Simulation summary

| Compound | Space group | Case | Functional | Remark | Result |
|---|---|---|---|---|---|
| baddeleyite (zirconium oxide) | - | zirconium–oxygen divacancy (V_Zr–V_O), defect charge -1, S = 1/2, O position (3 × Zr, d_avg = 2.09 Å), ~C1 point symmetry | HSE06 | this charge is never the stable one | total oxygen spin population 1.03 electrons; total zirconium spin population -0.03 electrons |
| rutile stannic oxide | - | interstitial O (O_i), +1 charge state, S = 1/2, symmetry close to C1 | DD-PBE0 on HSE06 geometries | - | total oxygen spin population 1.00 electrons; total tin spin population 0.00 electrons |
| anatase TiO2 | I41/amd | Sn on Ti's site, charge +1, spin 1/2, about C2v symmetry | PBEsol on HSE06 geometries | - | total oxygen spin population 1.06 electrons; total tin spin population 0.00 electrons; total titanium spin population -0.06 electrons |
| low quartz (silicon dioxide) | - | Si-site Y (Y_Si), spin-1 center in the +1 charge state, symmetry close to C1 | PBEsol on HSE06 geometries | a lower, rearranged state exists | total oxygen spin population 2.01 electrons; total silicon spin population 0.00 electrons; total yttrium spin population -0.01 electrons |
| wurtzite zinc(II) oxide | - | Zn-site Pt (Pt_Zn), defect charge +2, total spin 1, approximate point group C3v | r²SCAN on HSE06 geometries | the ground state is unsure | total oxygen spin population 0.91 electrons; total platinum spin population 1.00 electrons; total zinc spin population 0.08 electrons |
| elemental silicon-I | - | O–Pt defect pair (O_i–Pt_Si), q = +1, S = 1/2, approximate Cs symmetry | r²SCAN on HSE06 geometries | probably depends on the cell's size | total oxygen spin population 0.01 electrons; total platinum spin population 0.14 electrons; total silicon spin population 0.85 electrons |
| cubic Y2O3 | Ia-3 | vacancy of O next to a vacancy of O, charge -1, spin 1/2, about C2 symmetry | DD-PBE0 on HSE06 geometries | - | total oxygen spin population 0.30 electrons; total yttrium spin population 0.70 electrons |